First-principles data

| Formula | Case | Theory | Remark | Result |
|---|---|---|---|---|
| gaseous Ga(NH2)3 | name: triamidogallium | binary-encounter-Bethe (BEB) theory on Hartree-Fock orbitals with an ωB97M-V threshold | this method missed its lab check | maximum total EI cross section 10.4 Å² |
| shorted capacitor of wurtzite Al0.67Sc0.33N (0001) on Mo(110) and under Ru(0001) | 8 cation planes thick, ordered alloy with zigzag chains of the rarer cation, bcc Mo and hcp Ru strained to fit the film, abrupt single-domain model, polarized toward the top interface | LDA on r²SCAN+rVV10 geometries | the same calculation in HSE06 missed its lab check | n-type SBH (polarization away from the interface) 0.80 eV; electron Schottky barrier height with polarization pointing toward the interface 1.29 eV; Φ_p (P pointing away from the interface) 2.02 eV; hole injection barrier at the electrode to which the polarization points 1.53 eV |
| cubic rocksalt (B1) GaN with calcium and niobium substituting 8.33% and 4.17% of the cations, respectively | fully relaxed, single Ga42Ca4Nb2N48 SQS | HSE06 on r²SCAN+rVV10 geometries | not checked against measurements | valence band top measured from that of the wurtzite phase, using anion alignment -0.08 eV; shift of the conduction band minimum from its wurtzite-phase value, referenced to the anions -0.60 eV |
| reaction in which Cl2 in water oxidizes the gallium–phosphorus bond of the GaP model cluster Ga(OH)2(H2O)-PH2 | stepwise oxidative pathway, 1 M etchant, 3 added explicit waters | ωB97M-V/C-PCM//B3LYP-D4 | this method missed its lab check; no saddle was found, so a constrained structure stands in for it; includes the metal's uptake of water; the metal may hold too few waters | Gibbs free energy of the 1st TS referenced to reactants at infinite separation, P–Cl forming and Cl–Cl cleaving, T = 25 °C -10.1 kJ/mol |